Q: What does rev-vdW-DF2 give for LiO2Cl (space group Cmcm, orthorhombic)?
A: The isotropic shear modulus μ (Hill approximation) is 13.96 GPa, the aggregate Young's modulus Y (VRH) is 36.11 GPa and the Hill-averaged Poisson ratio is 0.293.